We ran r²SCAN+rVV10 on an N atom (bonded to 2 N, and to W of the surface) of intact adsorbed benzotriazole on bare W(110) slab (adsorbed at an areal density of 0.88/nm²) and found that its d_min(N–N) is 1.43 angstrom, its maximum bond distance r_max(N–N) is 1.53 angstrom, its interatomic distance of the N-W bond (adsorbate to substrate) is 2.17 angstrom and its z coordinate relative to the highest non-hydrogen atom of the slab without adsorbate is 2.0 angstrom.